DFT-PBEsol predicts that Pr₂BiN (P4/nmm) has a thermal pressure coefficient at 300 K (PBEsol) of 1.80 MPa/K.